| Compound | Symmetry | System | experimental value | Theory | Result |
|---|---|---|---|---|---|
| BeP2 | P4_12_12, no. 92 | - | BeP2 (phase not stated): density = 2.49 g/cm³ | DFT (r2SCAN) | density 2.39 g/cm³; cohesive energy 3.90 eV/atom |
| Mn2NaGe2 | I4/mmm, no. 139 | - | - | revTPSS | density 5.37 g/cm³; states at Fermi level 0.43 per eV per atom |
| In6MoO12 | R-3 | - | - | DFT (r2SCAN) | density 6.94 g/cm³; energy above competing phases 32 meV/atom; cohesive energy 4.72 eV/atom |
| Hg3V2O6 | P-1 | - | - | DFT (r2SCAN) | density 7.90 g/cm³; energy above competing phases 24 meV/atom; cohesive energy 4.21 eV/atom |
| Mg17HgSi9 | P31m | - | - | DFT (r2SCAN) | density 2.51 g/cm³; energy above competing phases 27 meV/atom; cohesive energy 2.82 eV/atom |
| AuBiPb3S5 | Cm, no. 8 | - | - | rev-vdW-DF2 | density 7.82 g/cm³; energy above competing phases 86 meV/atom |
| Ti2ScN3 | Immm, no. 71 | - | - | DFT (r2SCAN) | density 5.05 g/cm³; energy above competing phases 18 meV/atom; cohesive energy 6.63 eV/atom; states at Fermi level 0.34 per eV per atom |
| HfBa6O8 | Fm-3m, no. 225 | - | - | DFT (r2SCAN) | density 6.03 g/cm³; energy above competing phases 67 meV/atom; cohesive energy 5.76 eV/atom |
| VTiSrTl5S8 | P2_1, no. 4 | - | - | r2SCAN+rVV10 | density 5.68 g/cm³; energy above competing phases 31 meV/atom; cohesive energy 4.03 eV/atom |
| InCdTe2 | R-3m, no. 166 | - | InCdTe2 (tetragonal (β)): density = 5.55 g/cm³ | DFT (r2SCAN) | density 6.91 g/cm³; energy above competing phases 97 meV/atom; cohesive energy 2.43 eV/atom; states at Fermi level 0.21 per eV per atom |
| Ag2HgO2 | P21/c | - | - | r2SCAN+rVV10 | density 9.01 g/cm³; energy above competing phases 79 meV/atom; cohesive energy 2.77 eV/atom |
| CuSrSb | P6_3/mmc, no. 194 | - | - | r2SCAN+rVV10 | density 5.88 g/cm³; energy above competing phases -56 meV/atom; cohesive energy 3.79 eV/atom |
| SnTi2O6 | Pbcn, no. 60 | - | - | DFT (r2SCAN) | density 5.33 g/cm³; energy above competing phases 19 meV/atom; cohesive energy 6.12 eV/atom |
| rutile NbO2 | - | - | density = 5.9 g/cm³ (rutile type) | DFT (r2SCAN) | density 5.88 g/cm³; energy above competing phases 51 meV/atom; states at Fermi level 0.48 per eV per atom |
| Ba2PI | R-3m, no. 166 | - | density = 4.48 g/cm³ (anti-α-NaFeO2 type) | r2SCAN+rVV10 | density 4.50 g/cm³; energy above competing phases -84 meV/atom; cohesive energy 4.07 eV/atom |
| Hf2V2O9 | Cmce | - | - | r2SCAN+U | density 5.35 g/cm³; energy above competing phases 18 meV/atom |
| Pt2MgBaO6 | P6_3/mcm, no. 193 | - | - | DFT (r2SCAN) | density 7.18 g/cm³; energy above competing phases 37 meV/atom; cohesive energy 4.87 eV/atom |
| fcc Zn | - | nonmagnetic calculation | Zn (hcp, P63/mmc): density = 7.1 g/cm³ (298 K), cohesive energy = 1.35 eV per atom (0 K) | DFT (r2SCAN) | density 7.57 g/cm³; cohesive energy 1.43 eV/atom; states at Fermi level 0.29 per eV per atom |
| PbHgSe2 | P3m1 | - | - | r2SCAN+rVV10 | density 7.97 g/cm³; energy above competing phases 55 meV/atom; cohesive energy 2.72 eV/atom |
| HfTe | P-6m2, no. 187 | - | - | DFT (r2SCAN) | density 10.84 g/cm³; energy above competing phases 42 meV/atom; cohesive energy 5.08 eV/atom; states at Fermi level 0.09 per eV per atom |
| Ga4ZnON4 | P3m1, no. 156 | - | - | DFT (r2SCAN) | density 6.01 g/cm³; energy above competing phases 5 meV/atom; cohesive energy 4.30 eV/atom |
| Al6MgCa3O13 | R3m, no. 160 | - | - | DFT (r2SCAN) | density 2.63 g/cm³; energy above competing phases 65 meV/atom; cohesive energy 6.12 eV/atom |
| Al8Sc3Ge | Pmmm, no. 47 | - | - | DFT (r2SCAN) | density 3.43 g/cm³; energy above competing phases 30 meV/atom; cohesive energy 4.18 eV/atom; states at Fermi level 0.31 per eV per atom |
| Mo3In2ZnN6 | R3m, no. 160 | - | - | r2SCAN+rVV10 | density 7.69 g/cm³; energy above competing phases 74 meV/atom; cohesive energy 4.85 eV/atom; states at Fermi level 0.38 per eV per atom |